Calculations on LaCuSi (P63/mmc) with r2SCAN meta-GGA yield a bulk modulus of 87 GPa. Calculations on La3Ga4Al7 (C2/m) with r2SCAN meta-GGA yield a per-atom electron population of the occupied Ga(4p) states of 2.2, an occupied Ga 4p band centre relative to EF of -3.29 eV, a per-atom electron population of the occupied Al(3p) states of 1.9 and an occupied Al 3p band centre relative to EF of -3.55 eV. With r2SCAN meta-GGA, we obtain for Ba6Au3Bi (P21/m) a Vzz(Bi) of -11.8 ×10²¹ V/m², a (Vxx − Vyy)/Vzz at the Bi site of 0.25, an absolute value of the nuclear quadrupole coupling constant of bismuth of 120 MHz and a highest pure quadrupole resonance frequency of bismuth of 19.9 MHz. With r²SCAN+rVV10, we obtain for SrLa2InO (P4/mmm) an ε2^inter(3 eV) of 6.6 and an ε2^inter(5 eV) of 5.7. With r2SCAN meta-GGA, we obtain for GdNi9In2 (P4/mbm) a mean atoms-in-molecules (AIM) basin volume for Gd of 16.4 Å³, a mean atoms-in-molecules (AIM) basin volume for Ni of 12.5 Å³ and a mean atoms-in-molecules (AIM) basin volume for In of 16.2 Å³. Calculations on TlPuSn2Br8 (P2/m) with r²SCAN+rVV10 yield a formation energy per atom of -1.16 eV atom⁻¹. Calculations on Fr2KInAs2 (Ibam) with r²SCAN+rVV10 yield a convex hull distance ΔE_hull of 0.0 meV per atom, a theoretical density of 5.64 g/cm³ and a formation energy with SOC of -0.628 eV atom⁻¹. Calculations on MnVF5 (Immm) with r²SCAN+U yield a band gap pressure coefficient of -5.1 meV/GPa, a theoretical band gap volume deformation potential of 0.47 eV, a theoretical dE_g^dir/d ln V of 0.39 eV, a logarithmic volume derivative of the magnetic moment of 0.03 and a bulk modulus of 90.6 GPa. With r2SCAN meta-GGA, we obtain for Ba2MgTe3O12 (R-3m) an average Bader charge of Ba of 1.71 e, an average Bader charge of Mg of 1.77 e, an average Bader charge of Te of 3.46 e and an average Bader charge of O of -1.30 e. With r²SCAN+U, we obtain for Sm3Fe5O12 (Ia-3d) a valence-band effective DOS at 300 K of 7.1e+19 per cm³, an energy separation to the next valence band of the same spin of 0.00 eV and an energy offset to the valence-band maximum of the other spin channel of 0.15 eV. With r2SCAN meta-GGA, we obtain for Dy4Si2O7S3 (I41/amd) an electron effective mass m* of 1.50 m0. With r²SCAN + SOC, we obtain for AgInGeO4 (I-4) a valence-band spin splitting of 62 meV and a spin splitting ΔCB of 0.00 meV. With r2SCAN meta-GGA, we obtain for Zr2Fe3Ga (P63/mmc) a largest spin magnetic moment in an atom-centered sphere of 2.45 μB and an energy of the lowest competing magnetic order relative to the lowest altermagnetic order of -312 meV per magnetic atom. With r2SCAN meta-GGA, we obtain for RaCaGe (P4/nmm) a density of states effective mass for electrons of 0.28 m0, an effective density of states at the conduction band edge at 300 K of 3.7e+18 per cm³, an energy of the next conduction band above the lowest one of 0.62 eV, an effective mass (holes) of 1.0 m0, a density of states effective mass of holes of 1.9 m0 and a valence-band effective DOS at 300 K of 6.6e+19 per cm³. Calculations on MgGa4 (I4/mmm) with r2SCAN meta-GGA yield an average Bader charge of Mg of 1.44 e and an average Bader charge of Ga of -0.36 e. With r2SCAN meta-GGA, we obtain for In8Ga (I4/mmm) an ε2^inter(3 eV) of 4.4 and an ε2^inter(5 eV) of 0.91.